cubic Nd-Au-Bi compound Nd₃Au₃Bi₄ (space group I-43d) | GGA-PBE | E_f -0.74 eV atom⁻¹
cubic B₆HRb (space group Pm-3m) | r²SCAN | volume 10.4 Å^3/atom
tetragonal AsLaMnSe (space group P4/nmm) | r²SCAN | net magnetization 0.00 μ_B/atom
rhombohedral Y-Au-Sn compound YAuSn (space group R3m) | DFT-LDA | net magnetization 0.00 μ_B/atom